Simulation summary

crystal  symmetry  theory  remark  formation energy [eV/atom]
Ta$_{3}$TiVN$_{5}$  P3m1  HSE06  -  -1.29
Zr$_{2}$Nb$_{2}$CN$_{3}$  P4mm  OFR2  doubtful: it includes the strain energy of another functional's geometry  -1.46